Q: What does r2SCAN give for Na$_3$Ag$_2$AuF$_6$ (space group C2/m, no. 12)?
A: The lattice constant a is 5.616 Å, the unit-cell edge length b is 9.709 Å, the unit cell dimension c is 6.820 Å, the D$_{calc}$ is 5.525 g cm⁻³, the average nearest-neighbor distance is 2.090 Å and the conventional-cell β is 105.7 degrees.

Q: What does r2SCAN give for Tl$_3$NbO$_4$ (space group Imm2, no. 44) (external pressure of 4 GPa)?
A: The lattice constant a is 6.012 Å, the unit-cell edge length b is 8.141 Å, the unit cell dimension c is 6.215 Å, the D$_{calc}$ is 8.407 g cm⁻³, the average nearest-neighbor distance is 2.055 Å and the minimum first-shell distance around Tl is 2.401 Å.

Q: What does rVV10 give for Sc$_2$AsPSe$_8$ (space group C2, no. 5)?
A: The lattice constant a is 10.10 Å, the unit-cell edge length b is 7.853 Å, the unit cell dimension c is 7.884 Å, the D$_{calc}$ is 4.400 g cm⁻³, the average nearest-neighbor distance is 2.398 Å and the conventional-cell β is 92.11 degrees.

Q: What does r2SCAN give for Ba$_3$Hf$_3$Sb$_2$P$_4$ (space group P$\bar{1}$, no. 2)?
A: The lattice constant a is 7.085 Å, the unit-cell edge length b is 7.138 Å, the unit cell dimension c is 7.758 Å, the D$_{calc}$ is 6.720 g cm⁻³ and the average nearest-neighbor distance is 2.812 Å.

Task: estimate the r2SCAN+D3(BJ) result for W$_2$S$_3$Te (space group Pm, no. 6).
Answer: lattice constant a 5.605 Å, unit-cell edge length b 3.257 Å, unit cell dimension c 6.833 Å, D$_{calc}$ 8.164 g cm⁻³, average nearest-neighbor distance 2.454 Å and conventional-cell β 105.4 degrees

Experimentally, unstrained LaFeO3 (perovskite, Pnma) has a density of 6.631 g/cm³ (from unit-cell volume).
Task: estimate the r2SCAN result for rhombohedral LaFeO$_3$ (space group R$\bar{3}$c, no. 167) (+1.2% equibiaxial strain in (0001)).
Answer: lattice constant a 5.679 Å, unit cell dimension c 13.33 Å, D$_{calc}$ 6.497 g cm⁻³, average nearest-neighbor distance 2.103 Å, minimum first-shell distance around Fe 2.026 Å and maximum first-shell Fe–neighbour separation r$_{max}$ 2.026 Å

Q: What does PBEsol give for Au$_2$InSnSb$_2$ (space group R3m, no. 160)?
A: The lattice constant a is 4.684 Å, the unit cell dimension c is 23.64 Å, the D$_{calc}$ is 9.662 g cm⁻³ and the average nearest-neighbor distance is 2.871 Å.

Q: What does r2SCAN give for Pd$_2$Au$_2$Al (space group I4/mmm, no. 139)?
A: The lattice constant a is 2.930 Å, the unit cell dimension c is 18.18 Å, the D$_{calc}$ is 13.49 g cm⁻³ and the average nearest-neighbor distance is 2.694 Å.

Measurements on VFeSb (F-43m) find a = 5.83 Å (half-Heusler).
Task: estimate the PBEsol result for VFeSb (space group F$\bar{4}$3m, no. 216).
Answer: lattice constant a 5.722 Å, D$_{calc}$ 8.102 g cm⁻³, average nearest-neighbor distance 2.478 Å, minimum first-shell distance around V 2.478 Å and maximum first-shell V–neighbour separation r$_{max}$ 2.478 Å

Q: What does r2SCAN give for TaVWRu (space group P4mm, no. 99) (-4.5% uniaxial strain parallel to [110])?
A: The lattice constant a is 3.077 Å, the unit cell dimension c is 6.324 Å, the D$_{calc}$ is 14.37 g cm⁻³, the average nearest-neighbor distance is 2.595 Å, the minimum first-shell distance around W is 2.561 Å and the maximum first-shell W–neighbour separation r$_{max}$ is 3.310 Å.

Q: What does r2SCAN give for Zn$_7$Se$_5$Te$_2$ (space group R3m, no. 160)?
A: The lattice constant a is 4.101 Å, the unit cell dimension c is 70.25 Å, the D$_{calc}$ is 5.393 g cm⁻³ and the average nearest-neighbor distance is 2.475 Å.

Q: What does PBEsol give for Mn$_2$InGa (space group P4/mmm, no. 123)?
A: The lattice constant a is 2.813 Å, the unit cell dimension c is 7.283 Å, the D$_{calc}$ is 8.485 g cm⁻³ and the average nearest-neighbor distance is 2.629 Å.